Calculated properties

We ran ωB97M-V//ωB97X-D3(BJ) on the gas-phase dissociative ionization e⁻ + AcOEt → CH3CHOC(O)CH3⁺ + H + 2 e⁻ (parent molecule: ethyl acetate) and found that its thermochemical threshold Eth(0 K) is 10.68 eV.
When the reaction Si-N + H2 → Si-H + H-N of one molecule with one Si-N bond in amorphous SiBCN with 8% H (modelled as Si28B24N54C8H10) (at one 1.74 Å bond picked as typical, with the attacked Si bonded to 4 N, and the leaving N to 1 B and 2 Si at angles of 116° and 121° to the bond) is calculated with r2SCAN+rVV10 (remark: this method missed its lab check on reaction energies; the glass is a bond-switching model; other bonds change too; this glass's gap and easiest reactions may be those of defects; the attacked bond doesn't fully break), the product-state energy with the free molecule plus empty glass as the zero of energy (negative = more stable) is 1.50 eV.
We ran HSE06 (partly with r2SCAN force constants) + T-matrix and Boltzmann transport on a vacancy on P's site in zinc-blende AlP in F-43m (charge +3, no free-carrier scattering) (remark: the same calculation in r2SCAN missed its lab check on dopants that give free carriers; the defect's scattering is probably a little low; a lower structure may have been missed; this charge state may not be the stable one) and found that its defect concentration for a 10% reduction in lattice thermal conductivity at room temperature is 3.4e+18 cm⁻³ and its defect concentration for a 50% reduction in lattice thermal conductivity at room temperature is 4.2e+19 cm⁻³.
We ran LAK on r2SCAN geometries on an O atom (bonded to 1 In, 1 Ga and 2 Zn at 1.94 to 2.27 Å) in amorphous InGaZnO4 of low density (5.53 g/cm³) (defect-free, quenched sample 4) (remark: such values missed their lab check; a learned potential made the glass) and found that its nuclear quadrupole coupling constant C_Q of ¹⁷O is -3.78 MHz.
We ran r2SCAN+rVV10 on an M-phase (P21/c) HfO2 (100) film with 6 layers of metal ions and vacuum on both sides (with 2 HCl taken up on each face per 27 Å² cell) (remark: not checked against measurements) and found that its percentage change from bulk in the separation of cation layers 1 and 2 (labelled from the surface inwards, mean of upper and lower faces) is -0.6 %, its percentage change from bulk in the separation of cation layers 2 and 3 (labelled from the surface inwards, mean of upper and lower faces) is -0.1 % and its percentage change from bulk in the separation of cation layers 3 and 4 (labelled from the surface inwards, mean of upper and lower faces) is 0.0 %.
When Pd_6 supported on CH3-passivated Si(111), every top-layer Si atom capped by a single CH3 (lowest form found, unreacted with the surface) is calculated with GGA-PBEsol (remark: the same calculation in r2SCAN+rVV10 missed its lab check; may include a change of the surface itself; an atom lies within the surface; rests on an intact structure that is metastable against reacting with the surface), the formation energy per atom relative to the bulk metal is 1.80 eV, the cohesive energy per atom of the adsorbed cluster, including its bonding to the surface, vs. free atoms (positive = bound) is 2.64 eV and the E_frag (3 + 3 atoms, fragments adsorbed) is 2.72 eV.
When cubic In2O3 (space group Ia-3) in which Nb replaces 3.12% of the In atoms (9.5×10²⁰ cm⁻³) (periodic array of neutral dopants, site beside 6 O, at the undoped r2SCAN lattice, site symmetry 2) is calculated with r²SCAN (remark: not checked against measurements; another form is close in energy, and other methods may prefer it), the dopant lattice expansion coefficient β = (Δa/a)/N is 2.37 Å3 and the calculated change in Eg due only to the lattice strain from the dopants is -0.038 eV.
When the reaction CHOH* → HCO* + H* on Rh(111) is calculated with optB88-vdW//rev-vdW-DF2 (remark: not checked against measurements), the surface reaction energy ΔE, each adsorbate in its own cell is -0.49 eV.
When a (100) superlattice of rutile TiO2 and ZrO2 (1 and 3 cation planes in turn, stress-free, space group P2, the ideal rutile cell's axes) is calculated with DFT-LDA (remark: not checked against measurements), the lattice parameter a is 4.745 angstrom, the unit-cell edge length b is 4.741 angstrom, the cell parameter along the c axis is 3.187 angstrom, the volume per f.u. is 35.84 Å3 and the maximum angular distortion of the unit cell from 90° is 0.9 °.
When the Σ5 (210)[001] symmetric tilt grain boundary in CsCl-type IrAl is calculated with LAK + Landauer transport (remark: the same calculation in r2SCAN missed its lab check on pure metals' clean boundaries), the resistance-area product is 13.9 fΩ m², the mean probability of electron backscattering at the interface is 79.7 % and the Landauer–Büttiker conductance per unit area is 0.05733 ×10¹⁵ S/m².
When Si on Zn's site with added H near the interface of amorphous Al2O3 on amorphous InGaZn4O7 (2.6 Å into the amorphous InGaZn4O7 from interface 1) is calculated with HSE (remark: one site in one model; this method missed its lab check), the isotropic hyperfine coupling constant A_iso of the 115In nucleus with the most spin density, charge state +2 is 4671.2 MHz.
When polar orthorhombic (Pca21) ZrO2 with Sr on 3.12% of the cation sites and compensating vacancies on 1.56% of the O sites ((111) film at +3% biaxial strain, one quasi-random Zr31SrO63 cell) is calculated with r2SCAN+rVV10, the volume per cation is 35.22 Å3, the mean polar shift of the anions from ideal fluorite positions is 0.228 angstrom and the σ∥ (mean in-plane stress, tensile positive) is 7.5 GPa.
When a surface O atom (bonded to Si, and to Hf of the adsorbate; 0.5 Å below the adsorbate-free surface's top heavy atom) beside the adsorbed product of the step (O)2HfCl2* + H2O → (O)2HfCl(OH)* + HCl (earlier: HfCl4 binds at O-H and loses Cl as HCl, then the grafted group loses Cl as HCl to another O-H) on a-SiO2 (4.1 OH/nm²) (coverage 0.69 per nm²) is calculated with PBEsol ΔSCF on r2SCAN+rVV10 geometries (remark: its lab check passed, but had no case like this; one small patch, and a learned potential made the glass; the surface is metastable, as it has a lower form; the product may have lower forms), the EB(O 1s) (adsorbate-free surface E_vac = 0, calibrated to one experimental line) is 537.10 eV and the O 1s binding energy shift relative to the substrate peak is -1.06 eV.
We ran harmonic transition-state theory on r2SCAN+rVV10//rev-vdW-DF2 on the reaction MoH2Cp2* → MoH2(Cp)* + (Cp)* on Mo(110) precovered with 1.1 (Cp) per nm² (1.75 nm² cell) (remark: the same calculation in rev-vdW-DF2 missed its lab check on clean surfaces' barriers; it may split as it lands; the barrier may be far too high, as the path may not begin at the reactant's lowest pose; may be too fast, as any rise to the separated fragments isn't counted) and found that its log10(kf/s⁻¹) at 200 °C is 7.8, its log10(kf/s⁻¹) at 300 °C is 8.7 and its log10(kf/s⁻¹) at 400 °C is 9.4.
We ran harmonic transition-state theory on rev-vdW-DF2 on CH3NH(ads) → CH3N(ads) + H(ads) on CoAl(110) with mixed Al/Co termination (remark: this method missed its lab check on barriers) and found that its log10(kf/s⁻¹) at 200 °C is 10.1, its log10(kf/s⁻¹) at 300 °C is 10.6, its log10(kf/s⁻¹) at 400 °C is 11.1 and its log₁₀(k_−1/s⁻¹), reverse step, per site with θ = 1 for each reacting adsorbate, T = 300 °C is 2.3.
We ran LAK with a full core hole on r2SCAN geometries on an O atom (neighbours Zn at 1.87 Å (which has 4 O), Zn at 1.87 Å (4 O), Zn at 1.93 Å (4 O)) in amorphous InGaZnO_x (In/Ga/Zn molar ratio 5/1/6) (defect-free, quenched sample 3, 1 eV broadening, energy scale calibrated to ZnO's measured peak) (remark: such values missed their lab check; a learned potential made the glass) and found that its onset energy of the oxygen K-edge NEXAFS spectrum at the 0.25 Mb level is 531.51 eV, its center of mass of the O K-edge XAS spectrum between 528 and 548 eV is 538.72 eV, its position of the 1st of 3 absorption peaks at the O K edge is 535.1 eV, its O K-edge XAS peak position (peak 2 of 3) is 542.6 eV and its O K-edge photoabsorption peak location (no. 3 of 3) is 546.4 eV.
When the reaction O-H* + MoO2Cl2 → O-MoO2Cl* + HCl at a full inhibitor layer of (dimethylamino)trimethylsilane (bound by SiMe3(NMe2) + H* → SiC3H9* + C2H7N; 2.7 per nm²) on amorphous Al2O3 with 7.2 OH per nm² (1.11 nm² cell) is calculated with r2SCAN+rVV10 (remark: not checked against measurements; one patch of a glass that a learned potential made; the slab has a lower form), the transition-state energy relative to the separated reactants is 0.24 eV, the activation energy Ea referenced to the adsorbed state is 0.89 eV, the energy change of reaction from isolated reactants to adsorbed products is 0.15 eV and the ΔE_rxn (separated reactants → separated products) is 0.15 eV.
When the gas-phase dissociative electron attachment e⁻ + OsCp → Os⁻ + Cp is calculated with PBE0-D3(BJ)//ωB97X-D3(BJ) (remark: not checked against measurements; a structure keeps a stray imaginary mode), the thermochemical threshold Eth(0 K) is 2.45 eV.
When P42/nmc tetragonal ZrO2, Mg on 3.12% of cation sites, compensating O vacancies on 1.56% of O sites (stress-free, one quasi-random Zr31MgO63 cell) is calculated with r2SCAN+rVV10, the average Bader charge of Mg is 1.77 e, the average Bader charge of Zr is 2.69 e and the average Bader charge of O is -1.35 e.
When 1L H-MoSTe (Te-Mo-S, Te side down) on 1L MoSe2 in the AbA BaB configuration (sites lettered from the bottom, anions in capitals, strained to a common lattice) is calculated with optB86b-vdW (remark: not checked against measurements), the calculated band-gap energy is 0.75 eV.
We ran r2SCAN+rVV10 on a wurtzite Al0.67Sc0.33N(0001) capacitor with short-circuited Pt(111) electrodes (8 cation planes thick, ordered alloy with zigzag chains of the rarer cation, fcc Pt strained to fit the film, abrupt single-domain model, with Mg in place of all the outermost cations at its top interface, polarized toward the top interface, polarity named as it started, planes counted from the interface that the polarization points away from) (remark: not checked against measurements; the film didn't stay uniform, so its phase and any polarization are only the starting ones) and found that its local density of states at the Fermi energy in cation plane 7 is 0.015 per eV per cation and its local density of states at the Fermi energy in cation plane 8 is 0.0072 per eV per cation.
We ran ωB97M-V//ωB97X-D3(BJ) on the unimolecular decomposition GaH2Br⁻ → Br + GaH2⁻ in vacuum (remark: not checked against measurements) and found that its dissociation energy at 0 K is 3.50 eV.
When the SiH3SiH2 adsorbate on the Si termination of CoSi2(111) with an existing CH2CHCH2 adlayer (6.3 CH2CHCH2 nm⁻²) (1.12 nm² cell) is calculated with rev-vdW-DF2 (remark: the surface itself rearranges; the layer rearranges into a higher form than its reference, and a lower one may exist; the search may have missed a lower arrangement of the layer), the net Bader charge of the adsorbate is -0.01 e, the work function change upon adsorption, ΔΦ is 0.25 eV and the harmonic ν_max of the adsorbate is 2271 cm-1.
We ran r2SCAN+rVV10 on rutile TiO2 ((110) film strained 25% of the way to the lattice of SnO2, space group Imma, the ideal rutile cell's axes a ≤ b) (remark: not checked against measurements; functionals disagree on whether it's polar; its symmetry isn't settled; undoped rutile TiO2 comes out much too soft) and found that its P_ionic from formal oxidation states is 0.0 μC/cm2.
When the gas-phase dissociative electron attachment e⁻ + CuCp(py) → Cu(py) + Cp⁻ (py: pyridine) is calculated with ωB97M-V//ωB97X-D3(BJ) (remark: not checked against measurements), the thermochemical threshold Eth(0 K) is 1.55 eV.
When Y at the Si position in zircon-type ZrSiO4 is calculated with r²SCAN (remark: this charge state isn't settled), the Q_Bader(Y), q = +3 is 2.15 e, the Q_Bader(Y), q = +2 is 2.17 e and the Q_Bader(Y), q = -1 is 2.18 e.
We ran ωB97M-V/SMD//B3LYP-D4 on aqueous-phase H3O⁺-mediated hydrolysis of the Si–N linkage in hydrogen-rich nitride or polysilazane modeled as the SiH3-NHSiH3 cluster (3 further explicit waters, etchant at 1 mol/L, associative path) (remark: this method missed its lab check; no saddle was found, so a constrained structure stands in for it) and found that its G(TS1) − G(separated reactants) for Si–O formation at 25 °C is 38.9 kJ mol⁻¹ and its ΔG(separated reactants → TS2) for Si–N bond cleavage with transfer of hydrogen at 25 °C is 31.2 kJ mol⁻¹.
When antipolar orthorhombic (Pbca) ZrO2 with Al on 6.25% of the cation sites, Ga on 6.25% of the cation sites and compensating vacancies on 3.12% of the O sites (stress-free, one quasi-random Zr28Al2Ga2O62 cell) is calculated with HSE06 on r2SCAN+rVV10 geometries (remark: not checked against measurements), the calculated band-gap energy (counting any defect levels) is 5.33 eV.
We ran r2SCAN+rVV10 on polar orthorhombic Hf0.5Zr0.5O2 (space group 29) with cation-site Ca at 6.25% and compensating O vacancies on 3.12% of the O sublattice (stress-free, one quasi-random Hf15Zr15Ca2O62 cell) and found that its volume per cation is 33.84 Å3 and its mean polar shift of the anions from ideal fluorite positions is 0.263 angstrom.
When tetrakis(dimethylamido)zirconium adsorbed on hydroxylated monoclinic ZrO2(-111) facet bearing 4.5 bridging OH groups per square nanometer (1.33 nm² cell) is calculated with rev-vdW-DF2//r2SCAN+rVV10 (remark: not checked against measurements; includes a rearrangement of the surface), the energy change on adsorption of the intact molecule (negative if bound) is -2.44 eV.
When interstitial oxygen in amorphous indium gallium zinc oxide (In:Ga:Zn = 1:4:1) (at a site where it rests at charge 0 as a peroxide ion, with O bonded to Ga at 1.92 Å, Ga at 1.95 Å, and O bonded to Zn at 2.07 Å, In at 2.25 Å, Fermi level at the conduction band minimum, against ½O2) is calculated with HSE (remark: a learned potential made the glass; not checked against measurements, and a related check on crystals missed; one site in one model), the formation energy in charge state 0 is 0.66 eV and the formation energy in charge state -2 is -2.07 eV.
We ran ωB97M-V//ωB97X-D3(BJ) on gaseous HfF3(CO) (name: carbonyltrifluorohafnium) (remark: not checked against measurements) and found that its EA (adiabatic) is 1.46 eV.